At the r²SCAN level, an O atom (bonded to 2 In, 1 Ga and 1 Zn; to 2 In and 1 Ga without the defect; 2.67 Å from the defect) at interstitial H (charge -1; as a hydroxyl; nearest metals In at 2.5 Å, In at 2.5 Å, In at 2.7 Å, Zn at 2.8 Å and Zn at 2.8 Å) in amorphous InGaZnO$_4$ generated with a cooling rate of 3 K/ps (remark: such values missed their lab check; a learned potential made the glass; it may ionize in a larger cell; metals trap two of the electrons, and in HSE06 such forms are almost never as stable as charge +1; includes a lasting rearrangement of the glass) shows a ¹⁷O NMR quadrupolar coupling parameter C_Q of 4.16 MHz and an EFG asymmetry parameter η of 0.05.